Calculated properties

monoclinic IrRuCo₂Sc₂ (C2/m) | DFT-r2SCAN | mean distance from Ru to its 6 nearest neighbours 2.566 Å | mean distance from Co to its 6 nearest neighbours 2.482 Å
monoclinic Cd₂ZnBeS₂Se₂ (Pm) | r²SCAN+D3(BJ)+SOC | mean electron effective mass 0.18 m_e